Crystal, Symmetry, Theory, Shear elastic modulus [GPa], Young's modulus [GPa], Lateral contraction ratio ν, Density [g cm⁻³], Bulk modulus under hydrostatic loading [GPa], Universal elastic anisotropy (AU), measured
YNiCuSi2, I-4m2, DFT-r2SCAN, 77.5, 196, 0.26, 5.86, 137, 0.20, -
La3CuSnS7, P63, DFT-r2SCAN, 27.3, 70.7, 0.30, 4.82, 55.8, 1.3, "density 4.922 g/cm³ (hexagonal, calculated from X-ray cell)"